Simulation summary

According to HSE06 hybrid DFT, the CaGeSiO5(011) surface (space group C2/c, monoclinic) (outermost layer O, subsurface 2 O and CaO, from the bulk band edges) has an electron affinity of 2.43 eV.